* C (space group Fd-3m), W on C's site, net spin 0 μB at charge -2 and 1 μB at charge -3: HISS (remark: an unsure charge correction; such values missed their lab check) FWHM at 0 K of the luminescence from hole capture by a centre of charge -3 0.09 eV